Relaxed structures from a DFT study of these cases:
- rutile TiO2 with 3 B for Ti and 1 interstitial B in 12 formula units; lowest arrangement found, stress-free
- anatase TiO2 with 3 B for Ti and 1 interstitial B in 12 formula units; lowest arrangement found, stress-free

They can include metastable forms, forms that only their symmetry keeps from distorting, and reference structures, such as a clean host or a free molecule. Many lattices were held, and may come from another functional. Learned potentials proposed many of the starting structures, and made any amorphous part.

A crystal, started in the rutile structure (4 B, 24 O and 9 Ti atoms), loosely relaxed in PBEsol with the lattice free:
37
Lattice="4.5446 4.7688 -0.0419 4.5124 -4.7366 -0.0657 0.1041 -0.0231 -8.5798" pbc="T T T"
Ti 9.026 -0.055 -8.673
O 3.254 -1.49 -8.603
Ti 4.885 -0.053 -8.568
O 1.543 1.284 -8.578
O 5.99 1.409 -8.596
O 3.278 3.169 -8.575
O 8.109 0.773 -7.297
Ti 2.434 2.198 -7.251
Ti 2.462 -2.302 -7.15
O 5.582 -1.067 -7.082
O 5.545 3.788 -7.104
O 3.918 1.023 -6.871
O 5.614 -3.118 -5.941
O 3.613 -1.714 -5.908
B 5.023 -1.762 -5.847
Ti 0.125 -0.055 -5.713
B 4.495 1.113 -5.607
O 5.877 1.462 -5.526
O 3.255 3.209 -5.539
O 5.631 -1.201 -4.562
O 3.839 0.722 -4.49
B 7.006 -1.427 -4.45
O 7.917 0.844 -4.412
O 0.97 -0.705 -4.266
B 6.612 1.242 -4.321
O 7.579 -1.456 -3.182
O 5.984 1.296 -3.101
Ti 4.386 -0.089 -2.932
Ti 4.618 4.711 -2.891
O 5.73 -3.343 -2.751
O 3.245 -1.494 -2.765
Ti 2.27 2.26 -1.601
Ti 6.817 2.386 -1.597
O 3.705 0.887 -1.503
O 8.081 0.858 -1.471
O 5.339 3.688 -1.5
O 5.502 -0.908 -1.435

A crystal, started in the rutile structure (4 B, 24 O and 9 Ti atoms), loosely relaxed in PBEsol with the lattice free:
37
Lattice="4.5909 4.7686 -0.0061 4.5242 -4.7016 -0.0214 0.028 -0.0136 -8.5509" pbc="T T T"
Ti 9.06 0.028 -8.567
Ti 4.641 -0.064 -8.498
O 3.265 -1.24 -8.381
O 1.641 1.361 -8.305
Ti 2.32 -2.306 -7.303
O 8.148 0.902 -7.15
O 1.007 -0.858 -7.141
B 2.256 1.349 -7.055
O 3.648 1.22 -6.971
O 5.344 -0.726 -6.942
O 1.509 1.443 -5.891
B 4.755 -1.121 -5.769
O 5.764 1.799 -5.758
O 3.446 -1.602 -5.745
Ti 0.051 -0.012 -5.698
B 4.317 1.795 -5.707
O 3.65 3.119 -5.583
O 5.465 -0.962 -4.566
O 3.835 1.109 -4.466
O 1.087 -0.787 -4.267
O 8.201 0.933 -4.321
Ti 2.312 -2.261 -4.181
Ti 6.878 -2.209 -4.213
O 3.32 -1.287 -3.073
Ti 4.59 -4.591 -2.861
O 7.714 -1.305 -2.868
Ti 4.443 0.104 -2.926
O 1.508 1.461 -2.909
O 5.954 1.638 -2.692
O 3.68 0.977 -1.48
B 5.793 2.311 -1.476
O 5.509 3.663 -1.478
O 3.974 -3.699 -1.428
O 5.42 -0.872 -1.44
Ti 6.807 -2.264 -1.281
O 7.775 -1.278 -0.183
O 5.904 1.643 -0.247

A crystal, started in the rutile structure (4 B, 24 O and 9 Ti atoms), loosely relaxed in PBEsol with the lattice free:
37
Lattice="4.6894 4.6653 -0.0055 4.6228 -4.5993 -0.0289 0.0336 -0.0222 -8.6472" pbc="T T T"
O 3.299 -1.455 -8.647
Ti 4.789 -0.103 -8.578
O 6.048 1.467 -8.559
O 3.432 3.056 -8.596
O 5.828 -0.875 -7.405
O 8.351 0.793 -7.273
Ti 2.365 2.244 -7.317
Ti 6.998 2.216 -7.239
O 1.035 -0.868 -7.122
O 3.638 0.737 -6.932
O 5.713 -2.979 -5.922
O 3.868 -1.361 -5.82
Ti 9.243 0.007 -5.803
B 3.779 0.069 -5.736
O 7.806 -1.327 -5.567
O 6.326 1.72 -5.575
B 5.051 -1.918 -5.339
O 3.849 0.642 -4.523
O 5.751 -1.216 -4.351
B 6.016 2.252 -4.361
O 3.961 -3.696 -4.345
B 7.167 -1.303 -4.349
O 5.618 3.589 -4.314
O 6.048 1.516 -3.166
O 7.788 -1.285 -3.131
Ti 4.692 -4.525 -2.905
Ti 4.593 0.094 -2.882
O 3.38 -1.35 -2.721
O 1.448 1.27 -2.7
Ti 2.436 -2.265 -1.573
Ti 2.339 2.286 -1.578
O 5.653 -0.804 -1.471
O 3.842 1.005 -1.507
O 8.361 0.843 -1.435
O 5.587 3.645 -1.446
O 1.462 1.377 -0.029
Ti 4.723 4.494 -0.012

A crystal, started in the rutile structure (4 B, 24 O and 9 Ti atoms), relaxed in PBEsol with the lattice free:
37
Lattice="4.7011 4.5515 0.008 4.7609 -4.611 -0.0166 0.009 -0.0239 -8.5409" pbc="T T T"
Ti 4.57 0.08 -8.536
O 6.211 1.235 -8.478
O 8.501 0.702 -7.354
Ti 6.923 -2.274 -7.196
O 5.669 -0.907 -7.116
O 3.776 0.851 -7.064
Ti 7.001 2.244 -7.115
O 1.063 -0.969 -6.997
Ti 0.07 -0.043 -5.871
O 6.161 -3.164 -5.733
O 3.435 -1.569 -5.689
O 8.021 -1.437 -5.721
O 6.175 1.284 -5.651
Ti 4.728 -0.025 -5.582
Ti 2.55 -2.417 -4.281
O 0.983 -0.911 -4.301
O 8.577 0.755 -4.253
O 3.703 0.863 -4.348
Ti 2.571 2.237 -4.242
O 5.771 -0.932 -4.087
B 5.895 -0.303 -2.871
Ti 0.147 -0.043 -2.943
O 3.124 -1.489 -2.829
O 6.288 0.999 -2.814
O 3.374 3.122 -2.666
O 6.103 -3.175 -2.64
O 5.633 -1.006 -1.654
B 5.954 -2.388 -1.5
O 5.392 3.226 -1.547
Ti 2.381 -2.309 -1.423
B 4.032 2.662 -1.378
O 8.535 0.825 -1.253
O 3.957 1.266 -1.2
O 6.202 -2.854 -0.255
O 8.226 -1.251 -0.145
B 8.426 0.123 -0.067
O 3.245 -1.355 -0.037

A crystal, started in the rutile structure (4 B, 24 O and 9 Ti atoms), relaxed in r2SCAN+rVV10 with the lattice free:
37
Lattice="4.6931 4.5415 0.0082 4.7494 -4.5974 -0.0157 0.008 -0.0232 -8.5466" pbc="T T T"
Ti 4.563 0.084 -8.549
O 6.195 1.239 -8.486
O 8.482 0.703 -7.365
Ti 6.913 -2.276 -7.208
O 5.658 -0.906 -7.123
O 3.767 0.855 -7.075
Ti 6.986 2.244 -7.118
O 1.06 -0.959 -7.017
Ti 0.063 -0.051 -5.876
O 6.144 -3.156 -5.735
O 3.427 -1.558 -5.692
O 8.006 -1.431 -5.719
O 6.164 1.283 -5.656
Ti 4.725 -0.026 -5.585
Ti 2.537 -2.393 -4.277
O 0.981 -0.908 -4.299
O 8.558 0.763 -4.256
O 3.701 0.858 -4.337
Ti 2.56 2.217 -4.242
O 5.757 -0.925 -4.079
B 5.874 -0.293 -2.87
Ti 0.134 -0.038 -2.938
O 3.132 -1.481 -2.826
O 6.266 1.006 -2.815
O 3.371 3.119 -2.666
O 6.09 -3.161 -2.635
O 5.63 -1 -1.652
B 5.947 -2.38 -1.496
O 5.383 3.226 -1.539
Ti 2.374 -2.295 -1.422
B 4.029 2.649 -1.383
O 8.511 0.818 -1.25
O 3.945 1.26 -1.22
O 6.18 -2.858 -0.258
O 8.205 -1.249 -0.143
B 8.413 0.119 -0.065
O 3.243 -1.349 -0.04

A crystal, started in the rutile structure (4 B, 24 O and 9 Ti atoms), relaxed in LDA with the lattice free:
37
Lattice="4.6479 4.5138 0.0144 4.6914 -4.5567 -0.0145 0.0012 -0.0278 -8.4787" pbc="T T T"
Ti 4.517 0.07 -8.474
O 6.134 1.219 -8.423
O 8.389 0.713 -7.296
Ti 6.853 -2.278 -7.134
O 5.592 -0.891 -7.06
Ti 6.91 2.224 -7.056
O 1.043 -0.954 -6.955
O 3.706 0.854 -7.011
Ti 0.047 -0.044 -5.823
O 6.065 -3.126 -5.671
O 3.388 -1.554 -5.653
O 7.913 -1.41 -5.676
O 6.089 1.277 -5.608
Ti 4.675 -0.041 -5.546
O 0.972 -0.915 -4.267
O 3.654 0.851 -4.305
Ti 2.479 -2.358 -4.246
O 8.453 0.759 -4.217
Ti 2.528 2.205 -4.199
O 5.688 -0.909 -4.049
Ti 0.124 -0.032 -2.919
O 3.104 -1.459 -2.809
B 5.808 -0.281 -2.841
O 6.205 1.012 -2.788
O 6.018 -3.129 -2.62
O 3.322 3.104 -2.636
O 5.551 -0.982 -1.63
B 5.866 -2.357 -1.48
O 5.328 3.202 -1.528
Ti 2.349 -2.268 -1.414
B 3.976 2.64 -1.364
O 3.793 -3.686 -1.258
O 3.904 1.255 -1.193
O 6.116 -2.823 -0.245
O 8.111 -1.227 -0.134
B 8.32 0.136 -0.059
O 3.215 -1.34 -0.034
